Computed values

[r²SCAN] SrCd2C3N6 [C2/m]: conduction-band effective mass = 0.68 mₑ